Calculated properties

| formula | system | method | remark | activation barrier (from the adsorbed state) [eV] | transition-state energy (relative to the separated reactants) [eV] | reverse barrier (from the adsorbed products) [eV] | overall barrier (largest rise from any state to a later one, desorption included) [eV] |
|---|---|---|---|---|---|---|---|
| α-cristobalite SiO₂(101) with single silanols (one OH per surface Si) at 4.9 per nm² | reaction O-Ni(acac)* + H2 → O-NiH* + Hacac (co-reactant's ligand exchange; following O-H* + Ni(acac)2 → O-Ni(acac)* + Hacac; the grafted Ni is bonded to one O and one OH of the surface), 1.63 nm² simulation cell | HSE06-D3(BJ)//r2SCAN+rVV10 | r2SCAN+rVV10 missed its lab check on barriers | 1.44 | 1.36 | 0.31 | 2.06 |